Computed values

compound & symmetry & method & Ga3AlP2Sb2–Ga3BP2Sb2 mixing energy (R3m endmembers as reference) [meV per atom] \\
\hline
Ga6AlBP4Sb4 & Cm & DFT (r2SCAN) & 3.466 \\